compound; case; method; remark; log10 of the rate of crossing the barrier in s⁻¹ (from the gas at 1 Torr, per free site, 25 °C); log10 of the rate of crossing the barrier in s⁻¹ (from the gas at 1 Torr, per free site, 250 °C); log10 of the rate of crossing the barrier in s⁻¹ (from the gas at 1 Torr, per free site, 600 °C); log10 of the rate constant of crossing the barrier in s⁻¹ (from the adsorbed state, 25 °C); log10 of the rate constant of crossing the barrier in s⁻¹ (from the adsorbed state, 250 °C)
mono-Cl-terminated Si(111), one Cl per top-layer Si; etch step (*Si)3SiCl + HCl(g) → (*Si)2SiCl2 + *SiH (HCl breaking the Si-Si back bond), 1.15 nm² slab cell; transition-state theory on HSE06-D3(BJ)//r²SCAN+rVV10; "r2SCAN+rVV10 missed its lab check on barriers; other bonds change too"; -45.5; -25.0; -14.0; -39.2; -17.9